Calculated properties

| Formula | Symmetry | Case | Functional | Remark | E_f [eV per atom] | lab value |
|---|---|---|---|---|---|---|
| h-magnesium monoxide | P63/mmc, hexagonal | - | LAK | doubtful: it includes the strain energy of another functional's geometry | -2.99 | MgO (Fm-3m): formation enthalpy -601.6 kJ/mol (298 K, microcrystal) |
| trigonal dichromium carbide | P-3m1, trigonal | - | SevenNet-l3i5 (machine-learned potential) | - | -0.14 | - |
| triclinic ordered PbAl1.5Ga0.5O4 | P1, triclinic | - | PBEsol | - | -2.34 | - |
| Zn6S4TeSe | R3 | - | SevenNet-0 (machine-learned potential) | - | -0.70 | - |
| monoclinic ordered Ge0.5Si0.5O2 | Cc, monoclinic | - | SCAN | doubtful: it includes the strain energy of another functional's geometry | -2.39 | - |
| In3NP2 | Pm | - | r2SCAN | - | -0.18 | - |
| ZrTiPt2Te8 | P2/m | - | rev-vdW-DF2 | - | -0.58 | - |
| orthorhombic diniobium pentoxide | Pbam, orthorhombic | - | LDA | doubtful: it includes the strain energy of another functional's geometry | -2.94 | Nb2O5 (phase not stated): formation enthalpy -463.2 kcal/mol (298 K) |
| monoclinic ordered Hf0.75Ti0.25S2 | P2/m, monoclinic | 2D sheet, 1 layer | r²SCAN+D3(BJ) | - | -1.72 | - |
| monoclinic NbW3S4Te4 | Pm, monoclinic | - | PET-OMat-S (machine-learned potential) | doubtful: it includes the strain energy of another functional's geometry | -0.46 | - |
| monoclinic Pb2Si4C3Ge3 | Cm, monoclinic | - | PBEsol | - | 0.44 | - |
| trigonal In2NAs | P3m1, trigonal | - | AM05 | doubtful: it includes the strain energy of another functional's geometry | 0.08 | - |
| corundum-type diindium trioxide | - | - | SevenNet-l3i5+D3(BJ) (machine-learned potential) | - | -1.64 | formation enthalpy -925.92 kJ/mol (α, 298 K) |
| HfNbTa4Si12 | I222 | - | SevenNet-l3i5 (machine-learned potential) | - | -0.51 | - |
| trigonal Al2InF9 | P-3m1, trigonal | - | WC | - | -3.17 | - |
| monoclinic Bi2Sb2As3Br3 | Cm, monoclinic | - | PET-MAD-S 1.6 (machine-learned potential) | doubtful: it includes the strain energy of another functional's geometry | -0.20 | - |
| Sn2ZrTiS8 | P2/m | - | PBE | doubtful: it includes the strain energy of another functional's geometry | -0.82 | - |
| rhombohedral ordered In0.6Ga0.2Al0.2P | R3m, rhombohedral | - | PBE | doubtful: it includes the strain energy of another functional's geometry | -0.32 | - |
| tetragonal silver gallium ditelluride | I-42d, tetragonal | - | PBEsol | - | -0.24 | formation enthalpy -140.2 kJ/mol |
| tetragonal ordered Na0.5Li0.5Ba0.25Sr0.75H3 | P-4m2, tetragonal | - | r²SCAN+D3(BJ) | doubtful: it includes the strain energy of another functional's geometry | -0.53 | - |
| Ta3Mo5 | Im-3m | - | LDA | - | -0.16 | - |
| monoclinic ordered AgAl0.25In0.75Te2 | C2, monoclinic | - | PET-OMat-S (machine-learned potential) | - | -0.32 | - |
| trigonal SiH | P-3m1, trigonal | 2D sheet, 1 layer | PET-OMat-S (machine-learned potential) | doubtful: it includes the strain energy of another functional's geometry | 0.02 | - |
| Ga6N5As | P3m1 | - | PET-MAD-S 1.6 (machine-learned potential) | - | -0.46 | - |
| monoclinic ordered Mg0.6Zn0.3Cd0.1O | Pm, monoclinic | - | PBE | - | -2.07 | - |
| hexagonal Ti3S4 | P63/m, hexagonal | - | PET-MAD-S 1.6 (machine-learned potential) | - | -1.70 | - |
| cubic ordered Sn0.125Si0.875C | F-43m, cubic | - | RPBE | doubtful: it includes the strain energy of another functional's geometry | -0.05 | - |
| Cs4TeSe5 | Cm | - | revTPSS | doubtful: it includes the strain energy of another functional's geometry | -0.92 | - |
| hexagonal PtPdSi | P-62m, hexagonal | - | PBEsol | - | -0.77 | - |
| In2Ga4P3As3 | P1 | - | PBEsol | - | -0.29 | - |
| MnP-type palladium monogermanide | - | - | r²SCAN+rVV10 | doubtful: it includes the strain energy of another functional's geometry | -0.44 | - |
| trigonal ordered Sn0.4Si0.6C | P3m1, trigonal | - | r2SCAN | doubtful: it includes the strain energy of another functional's geometry | 0.25 | - |